{"compound": "tetragonal Ti5Sn2Si", "space_group": "I4/mcm", "method": "DFT-r2SCAN", "energy release (−ΔE) on reactive uptake of H2 [eV per molecule]": 1.28, "first-step H2 uptake by mass [%]": 0.40}
{"compound": "tetragonal Ti3Rh2", "space_group": "P4/mmm", "method": "DFT-r2SCAN", "remark": "the crystal is unstable", "energy release (−ΔE) on reactive uptake of H2 [eV per molecule]": 1.61}
{"compound": "Ti5SiSb2", "space_group": "Cmcm", "method": "DFT-r2SCAN", "remark": "the crystal is unstable", "energy release (−ΔE) on reactive uptake of H2 [eV per molecule]": 1.27}
{"compound": "rhombohedral Sc2GeTe", "space_group": "R-3m", "method": "DFT-r2SCAN", "remark": "the crystal is unstable", "energy release (−ΔE) on reactive uptake of H2 [eV per molecule]": 0.50}